Calculated properties

| compound | symmetry | theory | Debye temperature from elastic constants [K] |
|---|---|---|---|
| In₂Ti₂O₇ | C2/m | DFT-PBEsol | 417.2 |